DFT results

SrPt2O4 in I4_1/a, tetragonal | r2SCAN | ρ 9.62 g/cm3 | signed distance to the hull of all other phases (positive above) 36 meV per atom | atomization energy per atom 4.91 eV atom⁻¹ | density of states at the Fermi level 0.48 per eV per atom
MnGa2 in P4/mmm, tetragonal | r2SCAN | ρ 6.60 g/cm3 | signed distance to the hull of all other phases (positive above) 19 meV per atom | atomization energy per atom 3.13 eV atom⁻¹ | density of states at the Fermi level 0.50 per eV per atom